Simulation summary

DFT (r2SCAN) run on ordered MoAs0.5P0.5 in Imm2 finished: R at λ = 450 nm = 52 %, R at λ = 550 nm = 51 %, R at λ = 633 nm = 51 %, R at λ = 650 nm = 50 %
DFT (r2SCAN) run on Zr3RuCu2 in P-3m1 finished: R at λ = 450 nm = 48 %, R at λ = 550 nm = 51 %, R at λ = 633 nm = 58 %, R at λ = 650 nm = 60 %
DFT (r2SCAN) run on B2 ZrCo in Pm-3m finished: R at λ = 450 nm = 51 %, R at λ = 550 nm = 45 %, R at λ = 633 nm = 45 %, R at λ = 650 nm = 44 %
DFT (r2SCAN) run on MoRh4 in I4/m finished: R at λ = 450 nm = 73 %, R at λ = 550 nm = 73 %, R at λ = 633 nm = 74 %, R at λ = 650 nm = 75 %
DFT (r2SCAN) run on YIr2GaSi in P4/nmm finished: R at λ = 450 nm = 53 %, R at λ = 550 nm = 44 %, R at λ = 633 nm = 53 %, R at λ = 650 nm = 54 %
r²SCAN+rVV10 run on MgSb3 in Pmm2 finished: R at λ = 450 nm = 55 %, R at λ = 550 nm = 64 %, R at λ = 633 nm = 62 %, R at λ = 650 nm = 61 %
DFT (r2SCAN) run on SrCa2Ag2Al7 in R-3m finished: R at λ = 450 nm = 58 %, R at λ = 550 nm = 60 %, R at λ = 633 nm = 61 %, R at λ = 650 nm = 62 %
DFT (r2SCAN) run on ZrTa14W in Cmmm finished: R at λ = 450 nm = 42 %, R at λ = 550 nm = 37 %, R at λ = 633 nm = 54 %, R at λ = 650 nm = 59 %
DFT (r2SCAN) run on Nb2PdSi2 in C2/m finished: R at λ = 450 nm = 49 %, R at λ = 550 nm = 51 %, R at λ = 633 nm = 54 %, R at λ = 650 nm = 54 %
r²SCAN+rVV10 run on CaAuSb in R3m finished: R at λ = 450 nm = 43 %, R at λ = 550 nm = 45 %, R at λ = 633 nm = 44 %, R at λ = 650 nm = 44 %
r²SCAN+rVV10 run on Hg2NbF6 in P-31m finished: R at λ = 450 nm = 18 %, R at λ = 550 nm = 8 %, R at λ = 633 nm = 4 %, R at λ = 650 nm = 4 %
DFT (r2SCAN) run on HfCo4Au in F-43m finished: R at λ = 450 nm = 51 %, R at λ = 550 nm = 55 %, R at λ = 633 nm = 56 %, R at λ = 650 nm = 57 %
DFT (r2SCAN) run on LaIrSb in P-62m finished: R at λ = 450 nm = 49 %, R at λ = 550 nm = 47 %, R at λ = 633 nm = 42 %, R at λ = 650 nm = 43 %
DFT (r2SCAN) run on SrIrZn in Imma finished: R at λ = 450 nm = 46 %, R at λ = 550 nm = 57 %, R at λ = 633 nm = 58 %, R at λ = 650 nm = 58 %
r²SCAN+rVV10 run on platinum ditelluride (PtTe2) in P6_3mc finished: R at λ = 450 nm = 58 %, R at λ = 550 nm = 52 %, R at λ = 633 nm = 53 %, R at λ = 650 nm = 52 %
DFT (r2SCAN) run on ScNiRhCu in Pmmm finished: R at λ = 450 nm = 62 %, R at λ = 550 nm = 61 %, R at λ = 633 nm = 57 %, R at λ = 650 nm = 57 %
DFT (r2SCAN) run on HfZr2In3 in Cmmm finished: R at λ = 450 nm = 45 %, R at λ = 550 nm = 46 %, R at λ = 633 nm = 49 %, R at λ = 650 nm = 49 %
DFT (r2SCAN) run on YbGa2Ge3 in Cmc2_1 finished: R at λ = 450 nm = 54 %, R at λ = 550 nm = 49 %, R at λ = 633 nm = 46 %, R at λ = 650 nm = 46 %
DFT (r2SCAN) run on CaMgPtSn in Amm2 finished: R at λ = 450 nm = 47 %, R at λ = 550 nm = 48 %, R at λ = 633 nm = 51 %, R at λ = 650 nm = 51 %
DFT (r2SCAN) run on ZrIr2Pd in P4/mmm finished: R at λ = 450 nm = 60 %, R at λ = 550 nm = 52 %, R at λ = 633 nm = 49 %, R at λ = 650 nm = 50 %
DFT (r2SCAN) run on Ca12Ag6Al in Im-3 finished: R at λ = 450 nm = 61 %, R at λ = 550 nm = 67 %, R at λ = 633 nm = 67 %, R at λ = 650 nm = 67 %
DFT (r2SCAN) run on Ag2Ga2Al3 in P-1 finished: R at λ = 450 nm = 78 %, R at λ = 550 nm = 79 %, R at λ = 633 nm = 80 %, R at λ = 650 nm = 80 %
DFT (r2SCAN) run on Ce2Tc3Cu in C2/m finished: R at λ = 450 nm = 64 %, R at λ = 550 nm = 63 %, R at λ = 633 nm = 65 %, R at λ = 650 nm = 65 %
DFT (r2SCAN) run on HfZn4 in Imma finished: R at λ = 450 nm = 51 %, R at λ = 550 nm = 57 %, R at λ = 633 nm = 58 %, R at λ = 650 nm = 59 %